Computed values

Formula & System & Theory & Remark & Result \\
\hline
oxygen vacancy near the a-Al₂O₃/a-InGa₃Zn₂O₈ interface & within a-Al₂O₃, 5.2 Å beyond interface 1, first shell of 4 Al & TASK & one site in one model; one charge is only metastable; the same calculation in HSE06 missed its lab check & transition level above valence band of amorphous InGa3Zn2O8 (+1/0) 3.14 eV \\
oxygen vacancy near the a-HfO₂/a-InGa₃Zn₂O₈ interface & in the amorphous InGa₃Zn₂O₈, 1.4 Å away from interface 1 & HISS & one site in one model; the glass itself may hold the carrier; includes a wider rearrangement of the stack; a lower structure may be missing; the same calculation in HSE06 missed its lab check & transition level above valence band of amorphous InGa3Zn2O8 (+2/0) 3.67 eV \\